monoclinic HfO2 in P21/c, Be on Hf's site, charge -1, spin 1/2, about C1 symmetry, nucleus: Hf with 7 O at 2.03 to 2.20 Å, 2.19 Å from the atom with the most spin | r2SCAN on HSE06 geometries (remark: this charge is never the stable one; the isotropic part lacks core polarization) | ¹⁷⁷Hf isotropic hyperfine parameter a$_{iso}$: -21.1 MHz | dipolar ¹⁷⁷Hf hyperfine coupling constant T (A∥ = a$_{iso}$ + 2T): -0.72 MHz